Computed values

* Mg₄Pd₂GaAl [P6̄m2], indium-on-palladium substitution (next to 3 Al and 8 Mg), 1 in 8: r²SCAN lattice parameter a 4.433 Å, lattice constant c 8.635 Å, mean dopant-site bond length (CN = 11) 2.932 Å, relative change in volume per atom 2.153 %
* Ba₃In₂Bi₄, (010)-oriented slab, about 7 Å thick (on the ordered crystal's own axes): GGA-PBEsol theoretical energy gap 0.29 eV
* Cu₂CdGeSeS₃ [Cm]: r²SCAN strong-absorption onset (α = 10 μm⁻¹) 1.756 eV, reflectance R at λ = 589 nm 28.06 %, 589 nm refractive index 2.974, optical constant k at λ = 589 nm 0.862, 193 nm refractive index 2.235, optical constant k at λ = 193 nm 1.571
* Rh₃Pt₁₂Cu [P4/mmm]: WC mean density of states in a window of roughly ±0.4 eV centred on EF 1.426 states/eV per atom
* NbPd₈, (100)-oriented slab, about 8 Å thick ({110} on the underlying cubic axes): rMS-RPBEl theoretical energy gap 0.00 eV
* La4SiGeBr4 [P2/m]: HSE06+D3(BJ) (remark: doubtful: it includes the strain energy of another functional's geometry) enthalpy of mixing ΔH_mix from the R3̄m end members La₂SiBr₂ and La₂GeBr₂ -0.024 meV/atom
* Mn₂CrCGe [I4/mcm]: GGA-PBEsol (remark: doubtful) lattice parameter a 5.191 Å, lattice constant c 7.965 Å, D_calc 7.629 g/cm^3, average nearest-neighbor distance ⟨dNN⟩ 2.019 Å, shortest nearest-neighbor distance 1.904 Å
* Ga₈PAs₆Sb [Cm]: MACE-MPA-0 (machine-learned potential) ΔHf -0.32 eV per atom
* V4Mo5 [I4/mmm], (100) surface, 9.1 Å film: SCAN+rVV10 electron work function 3.93 eV
* MnCoTe₂ [P4̄m2]: LDA (remark: doubtful: it includes the strain energy of another functional's geometry) ΔHf 0.05 eV per atom
* L12 TiPd3 [Pm-3m], Cd substituting for Pd, 1 in 24: PET-OMat-S (machine-learned potential) ΔE_sub 1.24 eV
* MnNiZn₄Cd₂ [P4/mmm]: GGA-PBEsol cell volume per atom 14.5 Å³ per atom
* TaRh₃ [R3̄m], (0001) face, 17.7 Å film: GGA-PBEsol surface formation energy 2.67 J/m^2
* Sn2Si5 [C2/m], (100) surface, 16.4 Å film, hydrogen-capped: LDA (remark: doubtful: it includes the strain energy of another functional's geometry) surface energy referenced to the bulk and molecular H₂ 0.333 J/m^2
* Ge₄C [C2/m]: PET-OMat-S (machine-learned potential) cell volume per atom 18.5 Å³ per atom
* Hf₄InTe₈ [R3̄m], neutral indium self-interstitial, 26-atom cell: r²SCAN largest displacement of a host atom 0.094 Å
* In8Al [I4/mmm], (100) surface, 5.1 Å film: r²SCAN surface formation energy 0.45 J/m^2
* MgZn₆Te₇ [R3m]: GGA-PBEsol lattice parameter a 4.318 Å, lattice constant c 74.44 Å
* Y5Si3 [P63/mcm], As substituting for Si, 1 in 12: r2SCAN+SOC mean density of states in a window of roughly ±0.4 eV centred on EF 0.574 states/eV per atom
* Pt₂SnSi₂ [P6₃/mmc], gallium-on-tin substitution, 1 in 8: GGA-PBEsol ΔE_sub -0.16 eV
* NiIn₂Te₄ [I4̄], neutral indium vacancy (site 2 of 2), 35-atom cell: AM05 mean density of states in a window of roughly ±0.4 eV centred on EF 0.736 states/eV per atom
* Sn₃GeTe₄ [Amm2]: r2SCAN+rVV10 mean density of states in a window of roughly ±0.4 eV centred on EF 0.246 states/eV per atom, enthalpy of mixing ΔH_mix from the I4/mmm end members GeTe and SnTe 10.17 meV/atom
* Pt2Te3Se [Pmc21]: r²SCAN (remark: doubtful: it includes the strain energy of another functional's geometry) ΔHf -0.37 eV per atom
* YSeF [P6̄m2]: HISS theoretical largest eigenvalue gap in the neighborhood of the Fermi level 2.741 eV, theoretical occupied-unoccupied gap 2.741 eV